DFT results

Rb2UB2O7 (C2/c, No. 15) by r2SCAN meta-GGA -> electron occupation of the 2p subshell per boron atom 1.1, VBM-referenced center of mass of the occupied B 2p partial DOS -4.24 eV, electron occupation of the 2p subshell per oxygen atom 4.7, VBM-referenced center of mass of the occupied O 2p partial DOS -2.32 eV